According to PBEsol on HSE06 geometries, the arsenic-zinc pair (AsSi–ZnSi) in diamond cubic elemental silicon (charge 0, spin 1/2, about Cs symmetry, nucleus: Si with 1 Zn at 2.34 Å and 3 Si at 2.34 Å, 3.96 Å from the atom with the most spin) (remark: rough, as it's sensitive to the k-mesh; the isotropic part lacks core polarization) has an A_iso(²⁹Si) of 5.54 MHz and an axial spin-dipolar term b of the ²⁹Si A-tensor (A∥ = a_iso + 2b) of -1.28 MHz.